DFT results

Ga2Cu7Ca3 [C2/m, No. 12], neutral copper antisite on the gallium site (Cu_Ga), 36 atoms/cell / DFT (r2SCAN) / DOS near EF (about ±0.4 eV) 0.450 states/eV per atom
In23CdSc4Y4 [I4/mmm, No. 139] / HISS / DOS near EF (about ±0.4 eV) 0.359 states/eV per atom
Sn6Pd6Ca [C2/m, No. 12] / DFT-PBEsol / DOS near EF (about ±0.4 eV) 0.422 states/eV per atom
Si3GeSn2 [P3m1, No. 156], neutral silicon vacancy (V_Si) (site 6 of 6), 36 atoms/cell / vdW-DF3-opt1 (remark: doubtful: a label or description may not fit the structure that was computed) / DOS near EF (about ±0.4 eV) 0.231 states/eV per atom
TiCuAg2S4 [I-42m, No. 121], vanadium-on-titanium substitution, sublattice concentration 1/4 / hybrid DFT (HSE06) / DOS near EF (about ±0.4 eV) 0.386 states/eV per atom
TiPt4S3Se7 [P3m1], neutral Se vacancy (site 1 of 7), 45-atom cell / GFN1-xTB (tight binding) (remark: doubtful: the average over energy may be far from the value at the Fermi level itself, and can even change the other way) / DOS near EF (about ±0.4 eV) 0.558 states/eV per atom
ZnTi3N [Cmcm, No. 63] / r2SCAN+D3(BJ) / DOS near EF (about ±0.4 eV) 0.643 states/eV per atom
Al4MoTi [I-4m2, No. 119], neutral aluminum vacancy (V_Al) (next to 8 Al and 4 Mo), 48 atoms/cell / hybrid DFT (HSE06) / DOS near EF (about ±0.4 eV) 0.430 states/eV per atom
Zn2Mg9Sr3 [Immm, No. 71], neutral magnesium antisite on the zinc site (Mg_Zn), 42 atoms/cell / hybrid DFT (HSE06) / DOS near EF (about ±0.4 eV) 0.491 states/eV per atom
Ti6GeSi2 [P31m, No. 157] / N12 / DOS near EF (about ±0.4 eV) 0.807 states/eV per atom
SnGeSi4 [P-3m1, No. 164], neutral interstitial germanium (Ge_i), 36 atoms/cell / optB86b-vdW / DOS near EF (about ±0.4 eV) 0.149 states/eV per atom
Ga2Ti6C [P4/mmm, No. 123], neutral titanium vacancy (V_Ti) (12-fold site), 36 atoms/cell / DFT (LDA) / DOS near EF (about ±0.4 eV) 1.001 states/eV per atom
H-phase AlTi2N, hydrogen-on-nitrogen substitution (H_N), sublattice concentration 1/8 / DFT-PBEsol / DOS near EF (about ±0.4 eV) 0.522 states/eV per atom
TaHfS2Te2 [P3m1, No. 156], neutral tantalum antisite on the tellurium site (Ta_Te) (next to 3 Ta), 24 atoms/cell / r2SCAN+rVV10 / DOS near EF (about ±0.4 eV) 0.377 states/eV per atom
Co7LiMn4Si4 [Immm, No. 71], closely spaced impurity pair / DFT-PBEsol / DOS near EF (about ±0.4 eV) 0.402 states/eV per atom / spin polarization near EF 60.87 % / total spin magnetic moment of the cell 36.01 Bohr magnetons / largest local magnetic moment (spin contribution) 2.922 Bohr magnetons / pair interaction energy E_int (negative values indicate attraction) 0.304 eV
Al6Co5Rh [P4/mmm, No. 123], tin-on-aluminum substitution (Sn_Al) (site 1 of 3), sublattice concentration 1/24 / DFT (LDA) / DOS near EF (about ±0.4 eV) 0.508 states/eV per atom / total spin magnetic moment of the cell 0.009 Bohr magnetons / largest local magnetic moment (spin contribution) 0.004 Bohr magnetons